Calculated properties

ZnTe₄Cl₄ [No. 82]
functional: HSE06 hybrid DFT
calculated energy band gap: 1.18 eV

Mg2PdPt4Zn3 [Pmm2]
functional: r2SCAN meta-GGA
ρ: 12.91 g/cm³
energy relative to competing phases: -1 meV/atom
cohesive energy of the solid: 4.21 eV/atom
density of states at the Fermi level: 0.18 per eV per atom

Li₄RhGe [No. 71]
functional: phonons alone in r2SCAN, at 300 K
mean free path of conduction electrons at 300 K with the r2SCAN meta-GGA: 9.6 nm

ordered KI₀.₅Cl₁.₅ [No. 166], gap: HSE06, wavelength: 589, thickness: 500
functional: an independent-particle absorption spectrum (PBE, shifted to HSE06's gap)
calculated optical absorption edge minus bandgap: 1.40 eV
spread in the absorption edge across light polarizations: 0.06 eV
linear absorption coefficient at a wavelength of 589 nm: 0.00 per μm
photovoltaic efficiency limit for an absorber thickness of 500 nm: 0.2 %
Abbe number: 20.3

Cd₂AsI [No. 122]
functional: r2SCAN+rVV10
magnetization M: 0.00 μB per atom

lithium orthothiostannate (Li₄SnS₄) [No. 62]
functional: r2SCAN meta-GGA
formation energy from the elements: -1.21 eV/atom

Zr5Te4 [I4/m]
functional: r2SCAN+rVV10
solar absorptance of a flat surface: 50 %
LSPR quality factor −ε′/ε″ (λ = 1064 nm): 0.05
R at 1064 nm: 58 %
daylight transmittance at a film thickness of 10 nm: 40 %
reflectance contrast between polarisations at 1064 nm: 4 points
second-largest principal plasma energy ħω_p as a fraction of the largest: 1

DyPtGe [No. 62]
functional: r2SCAN meta-GGA
remark: 4f moments left out
magnetization M: 0.00 μB per atom

KZnVO4 [I-4]
functional: r2SCAN meta-GGA
formation energy from the elements: -2.27 eV/atom

NaCaP [F-43m]
functional: r2SCAN meta-GGA
magnetization M: 0.00 μB per atom

BaNI [C2/m]
functional: r2SCAN+rVV10
magnetization M: 0.06 μB per atom

YAgSe₂ [No. 166]
functional: HSE06 hybrid DFT
magnetization M: 0.00 μB per atom